Calculated properties

A Ga atom (neighbours O at 1.85, 1.93, 1.93, 1.96 and 2.09 Å; nearest metal Zn at 3.04 Å; 2.68 Å from the defect) at interstitial H (charge +1; as a hydroxyl; nearest metals In at 2.5 Å, Ga at 2.6 Å, Ga at 2.7 Å, Zn at 2.7 Å and In at 3.0 Å) in amorphous InGaZnO4 was studied in HSE06 on r²SCAN geometries (remark: such values missed their lab check; a learned potential made the glass), where its ⁷¹Ga C_Q equals 18.0 MHz and its asymmetry parameter of the nuclear quadrupole interaction equals 0.35.

Within HSE06 on r²SCAN geometries, a Ga atom (bonded to 4 O; 3.74 Å from the defect) at an O vacancy holding one H (charge -1; as H on metal; the missing O was bonded to 1 In, 1 Ga and 2 Zn; nearest metals Zn at 1.4 Å, Ga at 1.6 Å, Zn at 2.3 Å, In at 2.4 Å and Ga at 3.4 Å) in amorphous In-Ga-Zn oxide (In:Ga:Zn = 1:3:2) (remark: such values missed their lab check; a learned potential made the glass; it may ionize in a larger cell; metals trap two of the electrons, and in HSE06 such forms are almost never as stable as charge +1) is found to have a ⁷¹Ga C_Q of -11.2 MHz.

A Ga atom (bonded to 6 O; 3.25 Å from the defect) at interstitial H (charge -1; as H on metal; nearest metals In at 1.7 Å, In at 2.1 Å, In at 3.1 Å, Ga at 3.2 Å and Ga at 3.4 Å) in In-Ga-Zn oxide (amorphous, 4:1:1 metal atomic ratio) was studied in HSE06 on r²SCAN geometries (remark: such values missed their lab check; a learned potential made the glass; usually not the lowest form at this charge; the sign means little, as η is near 1), where its ⁷¹Ga C_Q equals -11.8 MHz.

A Ga atom (bonded to 4 O; 3.46 Å from the defect) at interstitial H (charge -1; as a hydroxyl; nearest metals In at 2.5 Å, In at 2.6 Å, Zn at 2.6 Å, Zn at 2.8 Å and In at 2.9 Å) in In-Ga-Zn oxide (amorphous, 1:1:2 metal atomic ratio) was studied in r²SCAN (remark: such values missed their lab check; a learned potential made the glass; metals trap two of the electrons, and in HSE06 such forms are almost never as stable as charge +1), where its ⁷¹Ga C_Q equals 13.1 MHz and its asymmetry parameter of the nuclear quadrupole interaction equals 0.70.

A Ga atom (with a share of the trapped electrons; neighbours O at 1.94, 1.96, 2.00 and 2.28 Å; nearest metal Ga at 2.54 Å; 1.53 Å from the defect) at an O vacancy (charge 0; the missing O was bonded to 3 Ga; nearest metals Ga at 1.5 Å, Ga at 1.7 Å, Ga at 2.0 Å, Ga at 2.8 Å and Ga at 3.1 Å) in amorphous Ga2O3 was studied in LAK on r²SCAN geometries (remark: such values missed their lab check; a learned potential made the glass), where its ⁷¹Ga C_Q equals -25.8 MHz and its asymmetry parameter of the nuclear quadrupole interaction equals 0.26.

A Ga atom (bonded to 5 O at 1.84 to 2.00 Å) in amorphous In-Ga oxide (In:Ga = 2:1) (defect-free, quenched sample 2) was studied in r²SCAN (remark: such values missed their lab check; a learned potential made the glass), where its ⁷¹Ga C_Q equals 9.7 MHz and its asymmetry parameter of the nuclear quadrupole interaction equals 0.63.

Within HSE06 on r²SCAN geometries, a Ga atom (neighbours O at 1.90, 1.96, 1.99 and 2.17 Å; H at 1.67 Å; nearest metal Ga at 3.05 Å; 1.67 Å from the defect) at an O vacancy holding one H (charge +1; as H on metal; the missing O was bonded to 1 In and 2 Ga; nearest metals Ga at 1.8 Å, Ga at 2.2 Å, In at 2.5 Å, Ga at 2.8 Å and In at 3.6 Å) in amorphous In-Ga oxide (In:Ga = 1:1) (remark: such values missed their lab check; a learned potential made the glass) is found to have a ⁷¹Ga C_Q of 17.2 MHz and an asymmetry parameter of the nuclear quadrupole interaction of 0.85.

Within r²SCAN, a Ga atom (bonded to 5 O at 1.85 to 1.99 Å) in In-Ga-Zn oxide (amorphous, 2:1:1 metal atomic ratio) (non-defective cell, melt-quench realization 6) (remark: such values missed their lab check; a learned potential made the glass) is found to have a ⁷¹Ga C_Q of 8.0 MHz and an asymmetry parameter of the nuclear quadrupole interaction of 0.74.

A Ga atom (with a share of the trapped electrons; neighbours O at 1.87, 1.87 and 1.98 Å; nearest metal Ga at 2.60 Å; 1.51 Å from the defect) at an O vacancy (charge 0; the missing O was bonded to 2 Ga and 1 Zn; nearest metals Ga at 1.5 Å, Ga at 1.7 Å, Zn at 2.2 Å, Ga at 3.2 Å and Ga at 3.3 Å) in a-GaZnO (Ga:Zn = 2:1) was studied in LAK on r²SCAN geometries (remark: such values missed their lab check; a learned potential made the glass), where its ⁷¹Ga C_Q equals 18.6 MHz and its asymmetry parameter of the nuclear quadrupole interaction equals 0.81.

A Ga atom (bonded to 5 O; to 6 O without the defect; 3.89 Å from the defect) at interstitial H (charge -1; as a hydroxyl; nearest metals Ga at 2.4 Å, Ga at 2.4 Å, Ga at 2.5 Å, In at 2.7 Å and In at 2.9 Å) in In-Ga-Zn oxide (amorphous, 1:4:1 metal atomic ratio) was studied in HSE06 on r²SCAN geometries (remark: such values missed their lab check; a learned potential made the glass; metals trap two of the electrons, and in HSE06 such forms are almost never as stable as charge +1; includes a lasting rearrangement of the glass), where its ⁷¹Ga C_Q equals -24.3 MHz.